DFT results

Si, interstitial Ti (Tiᵢ), charge +2, spin 1, about C3v symmetry, nucleus: Si with 4 Si at 2.35 to 2.36 Å, 4.51 Å from the atom with the most spin, mean of 6 alike by r2SCAN on HSE06 geometries -> N↑ − N↓ in the atom's Voronoi cell 0.004 electrons